Computed values

AlH$_2$I adsorbate on γ-phase TiAl(110) with Al termination
functional: rev-vdW-DF2
remark: a bond is so stretched that an adsorbate may be little more than its pieces
shortest Al-Ti distance (adsorbate Al, surface Ti): 2.63 angstrom
minimum Al(ads)-Al(surf) bond distance: 2.77 angstrom
shortest H-Ti distance (adsorbate H, surface Ti): 1.83 angstrom
shortest H-Al distance (adsorbate H, surface Al): 1.78 angstrom
Al–H bond distance in the adsorbate: 1.81 angstrom
Al–I bond distance in the adsorbate: 2.53 angstrom

AlI adsorbed on the (110) facet of Al$_3$Ti with Al as the terminating layer
functional: rev-vdW-DF2
shortest Al-Ti distance (adsorbate Al, surface Ti): 2.53 angstrom
minimum Al(ads)-Al(surf) bond distance: 2.90 angstrom
Al–I bond distance in the adsorbate: 2.50 angstrom

AlMe2(OiPr) adsorbed on bare C54-TiSi2(001), molecular adsorption, coverage 0.64 nm⁻²
functional: r2SCAN+rVV10
remark: the thin slab distorts; the surface is metastable, as it has a lower form; a bond of the surface opens
shortest adsorbate–surface Al–Ti distance: 2.92 angstrom
shortest adsorbate–surface C–Ti distance: 2.40 angstrom
shortest adsorbate–surface Al–Si distance: 2.60 angstrom
shortest adsorbate–surface H–Ti distance: 2.09 angstrom
shortest adsorbate–surface O–Ti distance: 2.08 angstrom
largest Δr(Al–O) upon adsorption: 0.187 angstrom